Compound; Symmetry; Functional; CBM effective mass [m_0]
BaSr₂Y₄O₉; No. 146; r²SCAN; 0.47